[r²SCAN] Co₃MoN₄ in Pmn2₁: calculated band gap = 0.09 eV
[r2SCAN+U+rVV10] Mn₂WO₇ in P2₁/c: calculated band gap = 1.26 eV
[r²SCAN] HfFe₂Co₂Al₈ in C2/m: calculated band gap = 0.00 eV
[r²SCAN] Cu₂Cd₂O₅ in Pna2₁: calculated band gap = 1.00 eV
[HSE] Lu2BeO4 in C2/m: calculated band gap = 4.00 eV
[HSE] ordered ZnTe₀.₇₅Se₀.₂₅ in I-42m: calculated band gap = 2.16 eV
[HSE] LiScO₂ in R-3m: calculated band gap = 5.65 eV
[HSE] MgVO₂ in R-3m: calculated band gap = 3.25 eV
[r2SCAN+rVV10] BiCu(CO₃)₂ in P2₁: calculated band gap = 2.17 eV
[r2SCAN+rVV10] CoPtGa₂Te₆ in P2₁/m: calculated band gap = 0.00 eV
[HSE] Be₄Ni₃Al₅O₁₆ in P1: calculated band gap = 2.33 eV
[HSE] Cd₆BeCoCr₁₆S₃₂ in R3m: calculated band gap = 2.05 eV
[HSE] Ru₂O₅ in C2/c: calculated band gap = 1.10 eV
[DD-r2SCANH with spin-orbit coupling] NaAgF₂ in R-3m: calculated band gap = 5.70 eV
[G0W0 with spin-orbit coupling] Rb₂ScSbSe₄ in R-3m: calculated band gap = 1.67 eV
[r2SCAN+rVV10] Zn₂GaO₃(NO₃) in P-1: calculated band gap = 3.09 eV
[r2SCAN+rVV10] Hg2Zn3O5 in P-3m1: calculated band gap = 0.00 eV
[r2SCAN+rVV10] Mn2Rh2S5 in Pbcn: calculated band gap = 0.65 eV
[r2SCAN+rVV10] CaCO₃·5H₂O in Cc: calculated band gap = 5.30 eV
[HSE] Ac₂MgTiO₆ in R-3: calculated band gap = 4.91 eV
[r²SCAN] LuYCo2C2 in Pmmm: calculated band gap = 0.00 eV
[HSE] Fe₃InO₆ in Pc: calculated band gap = 3.48 eV
[r²SCAN] NiTh₄N₃ in Cmcm: calculated band gap = 0.00 eV
[r2SCAN+rVV10] CuNbCO5 in Pbca: calculated band gap = 1.78 eV
[HSE] VBO₄ in I-4: calculated band gap = 4.59 eV
[HSE] Bi₅Fe₇O₁₈ in C2: calculated band gap = 2.66 eV
[r2SCAN+U+rVV10] SnVO2 in P21/c: calculated band gap = 0.00 eV
[r2SCAN+rVV10] AuSnO(BO₃) in P-1: calculated band gap = 0.36 eV
[r2SCAN+U] Cu₃Mg₂AlO₈ in P4₃32: calculated band gap = 1.32 eV
[HSE] Ca₂InSn₂ in P4/mnc: calculated band gap = 0.00 eV
[G0W0 with spin-orbit coupling] CuAu-I-type GaSb₀.₅As₀.₅: calculated band gap = 0.51 eV [experiment: GaSb0.5As0.5 (alloy, F-43m): band gap = 0.81 eV]
[r2SCAN+rVV10] BiCrBPTe₆ in Pca2₁: calculated band gap = 0.00 eV